{"compound": "the third transition state in the aqueous oxidation of the Al-P bond of Al(OH)2(H2O)-PH2 (a cluster model of AlP) by H2O2", "system": "3 further explicit waters, etchant at 1 mol/L, multistep oxidation; at this point: 2 H transfers", "method": "ωB97M-V/SMD//B3LYP-D4", "Al-P Wiberg bond order (bond to the leaving group)": 0.31, "intrinsic atomic orbital charge on the central Al [e]": 1.36, "intrinsic atomic orbital charge on the leaving P [e]": 0.18}
{"compound": "non-crystalline GeSe", "system": "reaction Ge-Ge + HF → Ge-F + H-Ge of one molecule with one Ge-Ge bond, typical 2.5 Å Ge–Ge bond, attacked Ge bonded to 2 Se and 2 Ge, leaving Ge to 2 Se and 2 Ge at angles 92°, 99°, 144° to the bond, transition state", "method": "r2SCAN+rVV10", "remark": "a learned potential made the glass", "imaginary wavenumber with the rest of the glass held still [cm-1]": 205, "distance from the attacked Ge to the leaving Ge [Å]": 3.52, "distance from the attacked Ge to the molecule's F [Å]": 2.16, "distance from the molecule's F to the transferred H [Å]": 1.12, "distance from the leaving Ge to the transferred H [Å]": 1.77}
{"compound": "HfSiO₄", "space_group": "I4₁/amd", "system": "Bi atom occupying a Hf lattice site (Bi_Hf), total magnetic moment 0 μB for q = +1 and 1 μB for q = 0", "method": "HSE06", "remark": "such values missed their lab check", "emission width at 0 K (electron capture at charge +1) [eV]": 0.65, "emission width at 0 K (hole capture at charge 0) [eV]": 0.57}
{"compound": "volume diffusion of carbon in molybdenum", "method": "RPBE+D4", "remark": "the same calculation in r2SCAN missed its lab check", "activation energy including any defect formation [eV]": 1.30}
{"compound": "gaseous CI", "system": "name: iodomethylidyne radical", "method": "binary-encounter-Bethe (BEB) theory on G0W0 levels//ωB97X-D3(BJ)", "remark": "not checked against measurements", "electron-impact ionization rate coefficient (Maxwellian electrons, kT = 2 eV) [m³/s]": 3e-16, "electron-impact ionization rate coefficient (Maxwellian electrons, kT = 3 eV) [m³/s]": 2.3e-15, "electron-impact ionization rate coefficient (Maxwellian electrons, kT = 5 eV) [m³/s]": 1.3e-14, "electron-impact ionization rate coefficient (Maxwellian electrons, kT = 10 eV) [m³/s]": 6.1e-14}
{"compound": "non-crystalline GeO₂", "system": "one N2 molecule, at one cell's bottleneck, in a ring of 8 Ge and 8 O atoms, centred 1.38 Å from the nearest atom of the undisturbed glass, closest contact N to O 2.63 Å, at the transition state", "method": "r2SCAN+rVV10", "remark": "a learned potential made the glass; bonds of the glass change", "harmonic wavenumber of the guest with the glass held still (highest mode) [cm-1]": 2490, "harmonic wavenumber of the guest with the glass held still (2nd highest mode) [cm-1]": 250, "harmonic wavenumber of the guest with the glass held still (3rd highest mode) [cm-1]": 200, "harmonic wavenumber of the guest with the glass held still (4th highest mode) [cm-1]": 180, "harmonic wavenumber of the guest with the glass held still (5th highest mode) [cm-1]": 160}
{"compound": "the gas-phase dissociative electron attachment e⁻ + YH(NMe2)2 → Y(NMe2)2⁻ + H", "method": "CCSD(T)//ωB97X-D3(BJ)", "remark": "not checked against measurements", "thermochemical threshold energy at 0 K [eV]": 2.13}
{"compound": "BP (F-43m) with Si on 1.56% of the B sites (6.7×10²⁰ cm⁻³)", "system": "periodic array of neutral dopants, at the undoped r2SCAN lattice, no spin-orbit coupling", "method": "TASK on r2SCAN geometries", "remark": "not checked against measurements", "band velocity relative to the undoped band's (corrected for the array's band folding, at the Fermi surface)": 0.99, "spectral weight kept by the unfolded band (at the Fermi surface) [%]": 98, "share of the band on Si (at the Fermi surface) [%]": 2.1, "share of the band on the replaced atom before doping (at the Fermi surface) [%]": 0.6}